DFT results

Calculations on a neutral Sc-site vacancy in Sc2LaNO2 [P-3m1] (simulation box of 24 atoms) with LDA yield an average DOS within approximately ±0.4 eV of the Fermi level of 0.215 states/eV per atom.
With LDA, we obtain for the (110) surface of Sc4RhPd3 [P4/mmm] (11.3 Å film) (remark: doubtful) an average DOS within approximately ±0.2 eV of the Fermi level of 0.674 states/eV per atom.
With SG4, we obtain for TaBa2As3(100) [Cmcm] (19.2 Å thick) (remark: doubtful) an average DOS within approximately ±0.2 eV of the Fermi level of 0.291 states/eV per atom.
Calculations on a neutral Se-site vacancy (next to 4 Mo) in Chevrel-phase AgMo6Se8 (30-atom cell, chemical potentials of the pure elements) with r2SCAN yield a formation energy of 2.29 eV.